Calculated properties

| Formula | Space group | Theory | C$_{abs}$/V of a small sphere in water (400–700 nm) [μm²/μm³] | C$_{abs}$/V of a small sphere in water (700–1350 nm) [μm²/μm³] |
|---|---|---|---|---|
| Ti3Cu4 | I4/mmm | r²SCAN | 14 | 3.8 |